DFT results

non-crystalline InGaZnO4, In atom (bonded to 5 O; 3.92 Å from the defect) at interstitial H (charge +1; as a hydroxyl; nearest metals Zn at 2.2 Å, In at 2.5 Å, In at 2.6 Å, Ga at 2.6 Å and In at 2.7 Å) / HSE06 on r²SCAN geometries (remark: such values missed their lab check, which had only other elements; a learned potential made the glass) / quadrupole coupling C_Q of ¹¹⁵In 250 MHz
non-crystalline In2O3, In atom (bonded to 5 O and 1 H; to 5 O without the defect; 2.26 Å from the defect) at interstitial H (charge -1; as H on metal; nearest metals In at 1.8 Å, In at 2.3 Å, In at 2.5 Å, In at 2.5 Å and In at 3.2 Å) / HSE06 on r²SCAN geometries (remark: such values missed their lab check, which had only other elements; a learned potential made the glass; usually not the lowest form at this charge) / quadrupole coupling C_Q of ¹¹⁵In 294 MHz